Calculated properties

A Zn atom (bonded to 5 O; 3.91 Å from the defect) at an O vacancy holding one H (charge +1; as H on metal; the missing O was bonded to 2 In and 1 Ga; nearest metals Ga at 1.8 Å, In at 2.2 Å, In at 3.0 Å, Ga at 3.7 Å and Ga at 3.7 Å) in InGaZnO$_{4}$ in the amorphous phase was studied in r2SCAN (remark: such values missed their lab check; a learned potential made the glass), where its ⁶⁷Zn NMR quadrupolar coupling parameter C_Q equals 14.9 MHz and its asymmetry parameter η of the electric field gradient tensor equals 0.69.